First-principles data

Compound; Symmetry; System; Theory; Remark; Result
trigonal PbBa2Te3; #164; -1% (0001) biaxial strain; HSE; -; CBM effective mass 0.27 m₀
NbSI2; C2; -; PET-OMAD-S+D3(BJ) (machine-learned potential); doubtful: it relaxed to a cell whose proportions differ from the given one's by over 8%; "G_VRH 23.55 GPa; Young's modulus E in the Hill approximation 56.43 GPa; ν_H 0.198"
rhombohedral Pb2SrBr6; #166; -; MS0; -; theoretical direct band gap 3.026 eV
orthorhombic Mo3WS6Se2; #44; at 1 GPa; PET-MAD-S 1.6+D3(BJ) (machine-learned potential); -; atomic volume 18.1 Å^3/atom
orthorhombic Co2SrO3; #65; -; HSE; doubtful; theoretical electronic band gap 1.93 eV
hexagonal hafnium(IV) selenide (HfSe2); #194; -; WC; -; D(E) averaged from about 0.2 eV below to about 0.2 eV above E_F 0.180 states/eV per atom
monoclinic C30H18; #14; at 2 GPa; PBE0-1/3; -; theoretical direct band gap 4.323 eV
SrAuBi; P4/nmm; -; r²SCAN; -; theoretical electronic band gap 0.00 eV